Simulation summary

Cu2BeSnSe4(102) (space group #82), outermost layer 2 Se, subsurface Cu2BeSnSe / r²SCAN / vacuum work function: 5.38 eV
La2Zn2O5 (space group #62), oxygen self-interstitial (O_i) / r2SCAN with HSE06 band edges (remark: further charges may be stable) / unpaired-electron count n_unp at a net charge of 0: 0.00 / unpaired-electron count n_unp at a net charge of -1: 1 / unpaired-electron count n_unp at a net charge of -2: 0.00